Simulation summary

With perturbation theory (r2SCAN), we obtain for half-Heusler NbCoSn (temperature: 300, bands: hse06, carriers: holes, doping: 19) an electronic permittivity, as AMSET was given it of 22.0.
Calculations on HgZnSeS (R3m, rhombohedral) with perturbation theory (r2SCAN) yield an electronic permittivity, as AMSET was given it of 7.9.
Calculations on In4S3 (Pnnm) (temperature: 600, bands: hse06, carriers: electrons, doping: 19) with perturbation theory (r2SCAN) yield an electronic permittivity, as AMSET was given it of 9.9.
With perturbation theory (r2SCAN), we obtain for Cs2Zn3Se4 (Ibam, orthorhombic) (temperature: 900, bands: hse06, carriers: electrons, doping: 19) an electronic permittivity, as AMSET was given it of 4.8.
Calculations on KAlSn5 (P1, triclinic) (temperature: 900, bands: hse06, carriers: holes, doping: 19) with perturbation theory (r2SCAN) yield an electronic permittivity, as AMSET was given it of 16.4.
Calculations on GeSbTe (P3m1, trigonal) (temperature: 900, bands: hse06, carriers: electrons, doping: 19) with perturbation theory (r2SCAN) yield an electronic permittivity, as AMSET was given it of 42.2.
With perturbation theory (r2SCAN), we obtain for Li2Ti2NiPdIn2 (P-4m2, tetragonal) (temperature: 600, bands: hse06, carriers: holes, doping: 19) an electronic permittivity, as AMSET was given it of 24.6.
Calculations on γ-In2Se3 with perturbation theory (r2SCAN) yield an electronic permittivity, as AMSET was given it of 6.8.
With perturbation theory (r2SCAN), we obtain for MgTe8 (C2, monoclinic) (temperature: 600, bands: hse06, carriers: holes, doping: 19) an electronic permittivity, as AMSET was given it of 22.8.
Calculations on Li6Hf2Zr5TiNi8In6Pb2 (Cm, monoclinic) (temperature: 300, bands: hse06, carriers: electrons, doping: 19) with perturbation theory (r2SCAN) yield an electronic permittivity, as AMSET was given it of 22.6.
With perturbation theory (r2SCAN), we obtain for KBaBiUO7 (Imma) (temperature: 900, bands: hse06, carriers: electrons, doping: 19) an electronic permittivity, as AMSET was given it of 4.6.
With perturbation theory (r2SCAN), we obtain for KNa3InGa3BiSb15 (Pm, monoclinic) (temperature: 600, bands: hse06, carriers: electrons, doping: 19) an electronic permittivity, as AMSET was given it of 14.0.
Calculations on Cd4Sb4AsP3 (C2, monoclinic) (temperature: 600, bands: hse06, carriers: electrons, doping: 19) with perturbation theory (r2SCAN) yield an electronic permittivity, as AMSET was given it of 11.5.
With perturbation theory (r2SCAN+U), we obtain for Cd2Ni3O8 (C2/m, monoclinic) (temperature: 600, bands: hse06, carriers: holes, doping: 19) an electronic permittivity, as AMSET was given it of 8.6.
Calculations on AgCuZn2Au2Si2Te8 (P-4, tetragonal) (temperature: 600, bands: hse06, carriers: holes, doping: 19) with perturbation theory (r2SCAN) yield an electronic permittivity, as AMSET was given it of 12.0.
With perturbation theory (r2SCAN), we obtain for CuTeSeI (P21/c, monoclinic) (temperature: 600, bands: hse06, carriers: holes, doping: 19) an electronic permittivity, as AMSET was given it of 9.9.
Calculations on SnGeSeS (Pmc21, orthorhombic) (temperature: 900, bands: hse06, carriers: electrons, doping: 19) with perturbation theory (r2SCAN) yield an electronic permittivity, as AMSET was given it of 13.2.
Calculations on Zn2Sn2As3P (C2, monoclinic) with perturbation theory (r2SCAN) yield an electronic permittivity, as AMSET was given it of 12.6.
With perturbation theory (r2SCAN), we obtain for Sr4Sb2Se (I-42d, tetragonal) (temperature: 300, bands: hse06, carriers: electrons, doping: 19) an electronic permittivity, as AMSET was given it of 7.5.
Calculations on Sr6GeN2Se (Pmn21, orthorhombic) (temperature: 600, bands: hse06, carriers: holes, doping: 19) with perturbation theory (r2SCAN) yield an electronic permittivity, as AMSET was given it of 8.7.
Calculations on Ag2ZnGeS4 (P-42m) (temperature: 900, bands: hse06, carriers: holes, doping: 19) with perturbation theory (r2SCAN) yield an electronic permittivity, as AMSET was given it of 6.6.
Calculations on La3Au3Bi4 (I-43d, cubic) (temperature: 300, bands: hse06, carriers: holes, doping: 19) with perturbation theory (r2SCAN) yield an electronic permittivity, as AMSET was given it of 28.4.
With perturbation theory (r2SCAN), we obtain for CsCu3O2 (P-3m1, trigonal) (temperature: 900, bands: hse06, carriers: electrons, doping: 19) an electronic permittivity, as AMSET was given it of 4.5.
Calculations on LaMo3O6 (P-1, triclinic) (temperature: 900, bands: hse06, carriers: electrons, doping: 19) with perturbation theory (r2SCAN) yield an electronic permittivity, as AMSET was given it of 9.1.